DFT results

tetragonal Ti3NbN4 in P4/mmm | DFT-r2SCAN | DOS within ~0.4 eV of EF: 0.438 states/eV per atom
cubic ordered V3Ge0.5Si0.5 in Pm-3 | DFT-r2SCAN (remark: doubtful) | DOS within ~0.4 eV of EF: 1.062 states/eV per atom
cubic Si4GeC3 in P-43m, neutral missing C atom, 32-atom simulation cell | DFT (LDA) | DOS within ~0.4 eV of EF: 0.046 states/eV per atom
trigonal TaWS3Se in P3m1, P-for-S substitution (site 1 of 3), doped with 16.7% phosphorus | DFT-r2SCAN | DOS within ~0.4 eV of EF: 0.231 states/eV per atom
orthorhombic TaWMo2Se8 in Pmm2, neutral Ta antisite on the Mo site (site 2 of 2), 24-atom simulation cell | PBE+D3(BJ) (remark: doubtful) | DOS within ~0.4 eV of EF: 0.402 states/eV per atom
trigonal Hf4Nb2CN5 in P3m1, Sn-for-Nb substitution (next to 3 C and 3 N), doped with 25% tin | DFT-PBE | DOS within ~0.4 eV of EF: 0.270 states/eV per atom
B2 RhAl in Pm-3m | revTPSS | DOS within ~0.4 eV of EF: 0.317 states/eV per atom
hexagonal ZrScHg6 in P-6m2, neutral Sc antisite on the Hg site (site 1 of 2), 24-atom simulation cell | vdW-DF | DOS within ~0.4 eV of EF: 0.619 states/eV per atom
C49 TiSi2 in Cmcm, Hf substituting for Ti, 25% Hf | DFT-PBE | DOS within ~0.4 eV of EF: 0.292 states/eV per atom
trigonal MoSi4C5 in P3m1, N-for-C substitution (site 5 of 5), doped with 20% nitrogen | AM05 | DOS within ~0.4 eV of EF: 0.311 states/eV per atom
Hf2Ti2C3N in R-3m, P substituting for C (next to 6 Hf), 8.33% P | DFT (LDA) | DOS within ~0.4 eV of EF: 0.258 states/eV per atom
cubic Co2SiO4 in Fd-3m | vdW-DF-C09 | DOS within ~0.4 eV of EF: 0.597 states/eV per atom | spin polarization near the Fermi level: -96.92 % | maximum local spin moment: 2.554 Bohr magnetons [experiment: Co2SiO4 (orthorhombic, Pnma): ordered moment 3.3 μB (for Co, 4.2 K)]
tetragonal ordered Mg0.8Cd0.2Ag in P4/mmm, In-for-Mg substitution (site 1 of 2), doped with 12.5% indium | DFT-r2SCAN | DOS within ~0.4 eV of EF: 0.251 states/eV per atom
cubic MnGa4 in Im-3m, neutral missing Ga atom, 30-atom simulation cell | DFT-PBE | DOS within ~0.4 eV of EF: 0.298 states/eV per atom | total spin magnetic moment of the cell: 0.000 Bohr magnetons | maximum local spin moment: 1.025 Bohr magnetons
four-layer hexagonal BaRuO3, neutral missing Ru atom, 40-atom simulation cell | DFT-r2SCAN (remark: doubtful) | DOS within ~0.4 eV of EF: 0.595 states/eV per atom
tetragonal RuO2 in P42/mnm | DFT (LDA) | DOS within ~0.4 eV of EF: 0.699 states/eV per atom
cubic Fe3Ge in Pm-3m, neutral missing Ge atom, 32-atom simulation cell | DFT-r2SCAN | DOS within ~0.4 eV of EF: 0.523 states/eV per atom | spin polarization near the Fermi level: -12.76 % | total spin magnetic moment of the cell: 60.56 Bohr magnetons | maximum local spin moment: 2.691 Bohr magnetons
rhombohedral Ga4PbSi in R3m | DFT-PBE | DOS within ~0.4 eV of EF: 0.423 states/eV per atom
Si2GeSn in P3m1, Sb substituting for Sn, 1 in 9 | DFT-PBE | DOS within ~0.4 eV of EF: 0.146 states/eV per atom
triclinic Al13Os4 in P-1, neutral missing Al atom (site 2 of 7), 34-atom simulation cell | DFT-PBE | DOS within ~0.4 eV of EF: 0.292 states/eV per atom
cubic CoAl in P213, Si-for-Al substitution, doped with 25% silicon | DFT (LDA) | DOS within ~0.4 eV of EF: 0.860 states/eV per atom
(110) α-WB surface, film thickness 6.6 Å | DFT-PBE | DOS within ~0.4 eV of EF: 0.413 states/eV per atom
In2TeSe in P4/mmm | DFT (LDA) | DOS within ~0.4 eV of EF: 0.374 states/eV per atom | formation energy referenced to the Fm-3m phases of InTe and InSe: 28.50 meV/atom
cubic SiAs2 | DFT-PBEsol | DOS within ~0.4 eV of EF: 0.207 states/eV per atom
cubic VPtSi in F-43m | r2SCAN+rVV10 | DOS within ~0.4 eV of EF: 0.666 states/eV per atom | spin polarization near the Fermi level: 99.14 % | maximum local spin moment: 1.112 Bohr magnetons
tetragonal La4BiSb in I4mm | DFT-PBEsol | DOS within ~0.4 eV of EF: 1.203 states/eV per atom
monoclinic HfWO5 in Pm, N-for-O substitution (site 3 of 5), ε_biaxial = +2%, strain plane (100) in the ordered-cell basis, N doping level 20% | DFT-r2SCAN (remark: doubtful) | DOS within ~0.4 eV of EF: 0.488 states/eV per atom
tetragonal YSe in I4/mmm, neutral Y interstitial, 32-atom supercell at -2% (001) epitaxial strain | DFT-PBEsol | DOS within ~0.4 eV of EF: 0.494 states/eV per atom
monoclinic Ge5C3 in Cm | DFT-PBEsol | DOS within ~0.4 eV of EF: 0.129 states/eV per atom
trigonal SnGeSi in P3m1, Ga-for-Sn substitution (next to 3 Ge and 1 Si), doped with 12.5% gallium | DFT-PBE | DOS within ~0.4 eV of EF: 0.124 states/eV per atom
tetragonal Hf8Al3Ge in P422 | TPSS | DOS within ~0.4 eV of EF: 0.824 states/eV per atom
orthorhombic TiTaMo2Si8 in C222, Ga-for-Si substitution (next to 3 Mo, 5 Si, 1 Ta and 1 Ti), doped with 12.5% gallium | vdW-DF-cx | DOS within ~0.4 eV of EF: 0.376 states/eV per atom